DFT results

| compound | symmetry | system | method | remark | substitutional energy [eV] |
|---|---|---|---|---|---|
| Al3GaN4 | Pm | O substituting for N (site 2 of 4), 1 out of 16 | r²SCAN | - | -0.3 |
| AlGaCu2S4 | I-4 | Si substituting for Al, 1 out of 4 | GGA-PBE | - | 2.8 |
| B20 cobalt monogermanide | - | As substituting for Ge, 1 out of 16 | GGA-PBE | - | 0.3 |
| MoW3O12 | Amm2 | N substituting for O (site 1 of 5), 1 out of 24 | r²SCAN | doubtful: it includes the strain energy of another functional's geometry | 4.8 |
| Mo2W2NbC5 | P3m1 | Mn substituting for W (site 2 of 2), 1 out of 8 | r²SCAN | - | 1.4 |
| SiO2 (silica) | P1 | P substituting for O (site 6 of 8), 1 out of 16 | DFT-LDA | doubtful: it includes the strain energy of another functional's geometry | 6.1 |
| ZrAl3 (zirconium trialuminide) | C2/m | Hf substituting for Zr, 1 out of 8 | AM05 | doubtful: it includes the strain energy of another functional's geometry | 0.4 |
| Ge5HfN8 | I-4 | Al substituting for Ge (site 2 of 2), 1 out of 10 | GGA-PBE | doubtful: it includes the strain energy of another functional's geometry | -1.5 |